Computed values

r2SCAN meta-GGA run on CrHfAs2 (P-3m1), ε_biax = +2% in the (0001) plane finished: length of lattice vector a = 3.782 Å, unit cell dimension c = 6.119 Å, density = 8.332 g cm⁻³, mean NN distance = 2.632 Å, distance from chromium to the closest atom in its first coordination shell = 2.596 Å, distance from chromium to the furthest atom in its first coordination sphere = 2.596 Å
DFT (PBEsol) run on Na3AuSe2 (R-3c) finished: frequency of the lowest Γ-point optical mode (negative values denote imaginary frequencies) = 49.43 cm-1, average high-frequency dielectric constant = 4.954, polarization-averaged long-wavelength refractive index = 2.226, linear birefringence (e-ray index minus o-ray index) = 0.553